DFT results

Task: estimate the RPBE//rev-vdW-DF2 result for N2H4* → NH2NH* + H* on Cp-precovered Rh(211) (1.7 Cp/nm²) (in-plane cell area 1.78 nm²) (remark: the search may have missed a lower arrangement of the layer; the clean surface's cell may differ in width).
Answer: coverage-induced shift of the transition-state energy from its clean-surface value, both relative to the gas phase 0.29 eV

Task: estimate the RPBE//rev-vdW-DF2 result for the dissociation of adsorbed SiH4 into adsorbed SiH3 and H on Si-precovered Mo(321) (5.4 Si atoms per nm²) (in-plane cell area 1.11 nm²) (remark: the clean surface's value is doubtful).
Answer: coverage-induced shift of the transition-state energy from its clean-surface value, both relative to the gas phase 0.68 eV

Task: estimate the r2SCAN+rVV10//rev-vdW-DF2 result for the reaction Ru(CH3)Cp(CO)2* → Ru(CH3)Cp(CO)* + CO* on Ru(0001) precovered with 1.9 (Cp) per nm² (in-plane cell area 1.59 nm²) (remark: the same calculation in rev-vdW-DF2 missed its lab check on clean surfaces' barriers; the clean surface's value is doubtful).
Answer: coverage-induced shift of the transition-state energy from its clean-surface value, both relative to the gas phase 0.11 eV

Task: estimate the rev-vdW-DF2 result for the elementary step *N2O → *NO + *N on Ir(111) in the presence of 1.9 adsorbed MeCp per nm² (in-plane cell area 1.61 nm²) (remark: this method missed its lab check on clean surfaces' barriers; the barrier may be too high, as the path starts above the reactants' lowest state; the clean surface's cell may differ in width).
Answer: coverage-induced shift of the transition-state energy from its clean-surface value, both relative to the gas phase 0.03 eV